{"compound": "ordered Hf0.5Zr0.5Al2", "space_group": "F-43m, #216", "method": "hybrid DFT (HSE06)", "density of electronic states g(E) within roughly 0.2 eV on either side of the Fermi level [states/eV per atom]": 0.123}
{"compound": "Cu3Ta2", "space_group": "I4/mmm, #139", "method": "OFR2", "density of electronic states g(E) within roughly 0.2 eV on either side of the Fermi level [states/eV per atom]": 0.800}